HfTa2W2B4C3 [P-6m2, no. 187], (20-25) surface plane
functional: GGA-PBEsol
surface energy σ: 3.42 J m⁻²

NaCoMn2S4 [Pmn21, no. 31], (120) surface plane
functional: r²SCAN
surface energy σ: 0.46 J m⁻²

NdMnAsTe [Pmmn, no. 59], (001) surface plane
functional: r2SCAN+rVV10
surface energy σ: 0.46 J m⁻²

YCoGe2 [Cmcm, no. 63], (110) surface plane, spin-unpolarized
functional: r²SCAN
surface energy σ: 1.29 J m⁻²

NbFeGe [Pnma, no. 62], (013) surface plane
functional: r²SCAN
surface energy σ: 2.05 J m⁻²

Nb9PdAs7 [P-6, no. 174], (21-30) surface plane
functional: r²SCAN
surface energy σ: 1.80 J m⁻²

FeBe3H4 [P-43m], (110) surface, no spin
functional: GGA-PBEsol
remark: perhaps lowered by a distortion
surface energy σ: 1.01 J m⁻²

Nb2Mn [I4/mmm, no. 139], (105) surface plane, spin-unpolarized
functional: r²SCAN
surface energy σ: 2.69 J m⁻²